crystal & symmetry & case & theory & remark & magnetic moment per atom [μB per atom] \\
\hline
SnGaFe6 & P4/mmm & pressure: 10 GPa & PBE & - & 1.66 \\
zinc-blende MnSe & F-43m & - & LDA & not the ground state & 2.15 \\
AuCrTe2 & P-3m1 & - & r2SCAN & - & 0.00 \\
PdNiMn2 & Pmmm & cell parameters taken from Mn2PtPd & optB86b-vdW & - & 0.00 \\
C14 Laves phase Mn2Th & - & - & LDA & - & 1.46 \\
CoAgK2F6 & Fm-3m & biaxially strained by +0.5% in the (001) plane & PBEsol & doubtful: the cell may not be fully relaxed & 0.34 \\
Ru2SrBaO6 & P4/mmm & ε_[110] = +2%, uniaxial & LAK & - & 0.42 \\
FeNaCs2F6 & Fm-3m & biaxially strained by -1.5% in the (001) plane & PBEsol & - & 0.50 \\